In-deficient site (V_In) with 2 H added, close to the a-HfO₂/a-In₂O₃ interface, depth in a-In₂O₃ = 0.8 Å, relative to interface 1 by HISS (remark: one site in one model; involves a charge at which the stack's own anions bond to each other; the same calculation in HSE06 missed its lab check) -> Fermi level above the amorphous In₂O₃ VBM at which charge states +1 and -1 have equal formation energy 1.63 eV